First-principles data

gas-phase reaction TiCp2Me2 + H2 → TiCpHMe2 + CpH | ωB97M-V//PBE0-D3(BJ) (remark: not checked against measurements) | reaction enthalpy ΔHr at T = 298 K 160.5 kJ mol⁻¹ | Gibbs free energy of reaction at 298 K and 1 bar 131 kJ mol⁻¹ | Gibbs free energy of reaction at 500 K and 1 bar 113 kJ mol⁻¹ | Gibbs free energy of reaction at 700 K and 1 bar 96 kJ mol⁻¹
gas-phase reaction ZnCl(O2CH) → ZnHCl + CO2 | ωB97M-V//PBE0-D3(BJ) in PySCF (remark: not checked against measurements) | reaction enthalpy ΔHr at T = 298 K 58.9 kJ mol⁻¹